First-principles data

[r2SCAN] TiS [P-6m2], (10-11) surface, ending in S over Ti and, on the other side, ending in Ti over S: surface energy averaged over both terminations = 1.57 J/m^2, average tensile surface stress (τ11 + τ22)/2 = 1.7 N/m
[r2SCAN] tetragonal CoNiSi4 [P4/mmm], (100)-oriented surface, outermost layer NiSi2, subsurface CoSi2 and, on the other side, outermost layer CoSi2, subsurface NiSi2: surface energy averaged over both terminations = 1.75 J/m^2, average tensile surface stress (τ11 + τ22)/2 = 3.5 N/m
[r2SCAN] orthorhombic Co3Al2B2 [Cmmm], (010)-oriented surface, outermost layer Co, subsurface B and, on the other side, outermost layer Al, subsurface Co: surface energy averaged over both terminations = 1.94 J/m^2, average tensile surface stress (τ11 + τ22)/2 = 1.0 N/m
[r2SCAN] orthorhombic SrZn2AlGe [Imm2], (011)-oriented surface, outermost layer half a plane of Sr, subsurface Zn and, on the other side, outermost layer half a plane of Sr, subsurface Al: surface energy averaged over both terminations = 0.98 J/m^2, average tensile surface stress (τ11 + τ22)/2 = 0.9 N/m
[r2SCAN+rVV10] tetragonal Ag3InAl2Se6 [I-4], (103)-oriented surface, outermost layer 2 Se, subsurface Se and 3 Al and, on the other side, outermost layer 3 Ag, subsurface 2 Se: surface energy averaged over both terminations = 0.52 J/m^2, average tensile surface stress (τ11 + τ22)/2 = 0.1 N/m
[r2SCAN] monoclinic CaCrOTe2 [C2/m], (001)-oriented surface, outermost layer Te, subsurface Ca and, on the other side, outermost layer Te, subsurface Cr: surface energy averaged over both terminations = 0.32 J/m^2, average tensile surface stress (τ11 + τ22)/2 = 0.7 N/m
[r2SCAN] tetragonal Pt3Sb [I4/mmm], (101)-oriented surface, outermost layer half a plane of Sb, subsurface Pt: surface energy averaged over both terminations = 1.37 J/m^2, average tensile surface stress (τ11 + τ22)/2 = 2.4 N/m
[r2SCAN] In3AlO6 [R-3], (10-11) surface, ending in half a plane of In over O and O and, on the other side, ending in half a plane of In over O and InO2: surface energy averaged over both terminations = 1.55 J/m^2, offset of occupied surface levels above the VB edge = 1.17 eV, E_CBM − ESS (lowest unoccupied surface state) = 0.39 eV, average tensile surface stress (τ11 + τ22)/2 = 1.3 N/m
[r2SCAN] Ca4As2S [I-42d], (001) surface, ending in half a plane of S over 2 Ca: surface energy averaged over both terminations = 0.81 J/m^2, offset of occupied surface levels above the VB edge = 0.19 eV, E_CBM − ESS (lowest unoccupied surface state) = 0.96 eV, average tensile surface stress (τ11 + τ22)/2 = 0.1 N/m
[r2SCAN] V3Al2C [P4132], (111) surface, ending in V3C over Al and, on the other side, ending in Al over 3 Al: surface energy averaged over both terminations = 2.62 J/m^2, average tensile surface stress (τ11 + τ22)/2 = 2.4 N/m
[r2SCAN] tetragonal Fe3CoAl4 [P4/mmm], (001)-oriented surface, outermost layer Fe, subsurface Al and Co and, on the other side, outermost layer Al, subsurface Fe, Al, Fe, Al and Co: surface energy averaged over both terminations = 2.67 J/m^2, average tensile surface stress (τ11 + τ22)/2 = 1.8 N/m
[r2SCAN] cubic Ti3W [Fm-3m], (111)-oriented surface, outermost layer Ti, subsurface Ti and W and, on the other side, outermost layer Ti, subsurface W: surface energy averaged over both terminations = 2.20 J/m^2, average tensile surface stress (τ11 + τ22)/2 = 1.7 N/m
[r2SCAN] orthorhombic SrLaGa3 [Cmcm], (130)-oriented surface, outermost layer Ga, subsurface Ga and Sr and, on the other side, outermost layer Sr, subsurface La: surface energy averaged over both terminations = 1.02 J/m^2, average tensile surface stress (τ11 + τ22)/2 = 0.4 N/m
[r2SCAN] AuBe5-type ZrNi5 [F-43m], (100)-oriented surface, outermost layer 2 Ni, subsurface Zr and, on the other side, outermost layer Ni, subsurface 2 Ni: surface energy averaged over both terminations = 2.43 J/m^2, average tensile surface stress (τ11 + τ22)/2 = 1.7 N/m
[r2SCAN] hexagonal ZrAuGa [P-6m2], (10-10)-oriented surface, outermost layer half a plane of Au, subsurface Ga and, on the other side, outermost layer half a plane of Au, subsurface Zr: surface energy averaged over both terminations = 1.89 J/m^2, average tensile surface stress (τ11 + τ22)/2 = 2.4 N/m
[r2SCAN] cubic Y4PdGa12 [Im-3m], (111)-oriented surface, outermost layer Pd, subsurface 3 Ga and, on the other side, outermost layer 3 Ga, subsurface Y4Ga6: surface energy averaged over both terminations = 1.14 J/m^2, average tensile surface stress (τ11 + τ22)/2 = 2.1 N/m